Simulation summary

With r2SCAN+rVV10, we obtain for a Sn substitutional on In in LiInPb<sub>2</sub>O<sub>6</sub> [R3] (substituted fraction x = 1/4) a computed maximum bandgap in the neighbourhood of the Fermi energy of 0.843 eV and a computed HOMO-LUMO gap of 0.000 eV.
Calculations on a Bi substitutional on S (site 2 of 3) in Mg<sub>2</sub>Cd<sub>3</sub>S<sub>3</sub>Te<sub>2</sub> [Cm] (substituted fraction x = 1/9) with hybrid DFT (HSE06) yield a computed maximum bandgap in the neighbourhood of the Fermi energy of 1.121 eV and a computed HOMO-LUMO gap of 0.000 eV.
With r2SCAN+D3(BJ), we obtain for a neutral vacant Sc site in MgScZn<sub>3</sub> [P2<sub>1</sub>/m] (simulation box of 40 atoms) a density of states within about 0.4 eV of the Fermi energy of 0.466 states/eV per atom.
Calculations on a neutral vacant Ge site (site 5 of 5) in Ge<sub>5</sub>Se<sub>2</sub>Te<sub>3</sub> [Cm] (30-atom supercell, elemental reference states) with WC (remark: doubtful: it includes the strain energy of another functional's geometry) yield a formation enthalpy of 0.8 eV.
With DFT (PBEsol), we obtain for Mg<sub>5</sub>Zn<sub>3</sub> [C2/m] (remark: doubtful) a density of states within about 0.4 eV of the Fermi energy of 0.321 states/eV per atom.
Calculations on a Br substitutional on Te (next to 3 Hf) in a sheet of Hf<sub>2</sub>TiSe<sub>2</sub>Te<sub>4</sub> (substituted fraction x = 1/12) with v2-sregTM (remark: doubtful) yield a density of states within about 0.4 eV of the Fermi energy of 0.352 states/eV per atom.
Calculations on RhCo<sub>3</sub>Ni<sub>2</sub>Al<sub>6</sub> [C2/m] with DFT (r2SCAN) yield a density of states within about 0.4 eV of the Fermi energy of 0.320 states/eV per atom, an electron spin polarization in an energy window around E<sub>F</sub> of 29.77 % and a maximum site-projected spin moment of 0.925 μ_B.
Calculations on a neutral O vacancy (site 4 of 4) in BaPbTi2O6 [Amm2] (30-atom cell, from the pure elements) with BEEF-vdW (remark: doubtful: it includes the strain energy of another functional's geometry) yield a formation enthalpy of 5.1 eV.
Calculations on a sheet of MgTe [R-3m] (3 layers) with rVV10 yield an energy of cleavage of 0.3 J m-2.
Calculations on Ba2PdCuP2 [P-6m2] with DFT (PBEsol) yield a wavenumber of the lowest-lying optical phonon at the Brillouin zone centre (negative if imaginary) of 69.78 cm⁻¹.
With DFT (r2SCAN), we obtain for a Zn substitutional on Cu in Co<sub>4</sub>NiCu [P-6] (substituted fraction x = 1/6) (remark: doubtful: it includes the strain energy of another functional's geometry) a substitution energy E<sub>sub</sub> of -0.2 eV.
With DFT (r2SCAN), we obtain for neutral Pb on the Te site (next to 6 Pb) in MgPb<sub>3</sub>Se<sub>2</sub>Te<sub>2</sub> [R3m] (32-atom supercell, elemental reference states) a formation enthalpy of 2.5 eV.